Simulation summary

r2SCAN on r2SCAN+rVV10 geometries gives a surface Ru atom (bonded to 9 Ru, and to Mo of the adsorbate; level with the adsorbate-free surface's top heavy atom; one of 2 alike) beside intact adsorbed Mo(C6H6)2 on uncovered (0001) face of ruthenium (coverage 0.99 per nm²) (remark: partly dissociated, with a bond stretched by over 18%; at best metastable, as a reacted form is lower) a Q_Bader of Ru (ground state) of -0.15 e and a q_Bader(Ru) with the core hole (hole charge included) of -0.43 e.
r2SCAN on r2SCAN+rVV10 geometries gives a surface Ru atom (bonded to 6 Al and 4 Ru, and to Hf of the adsorbate; 0.1 Å below the adsorbate-free surface's top heavy atom) beside reacted HfCl4 (split into Cl3Hf (on Al and Ru) and Cl (on Al and Ru)) on clean RuAl(110) (coverage 1.00 per nm²) (remark: other products may be lower) a Q_Bader of Ru (ground state) of -2.18 e and a q_Bader(Ru) with the core hole (hole charge included) of -2.02 e.
r²SCAN predicts that borosilicate glass with 4 B per 15 Si and one extra Ru atom (charge +1, mean over cells) (remark: the glass is a bond-switching model) has a Bader charge of Ru at the start of migration of 0.80 e, a total spin magnetic moment at the initial NEB endpoint of 3 μB, a nearest-neighbour distance of Ru in the initial state of migration of 2.42 Å and a deformation energy of the glass, initial site of the hop of 0.46 eV.